Simulation summary

We ran VASP (PBEsol, Makov-Payne) on HfO2 containing a three-coordinate vacancy with Δμ(O) set to −2 eV and found that its E_rel (first electron) is 1.08 eV and its binding energy E_bind is 0.000 eV.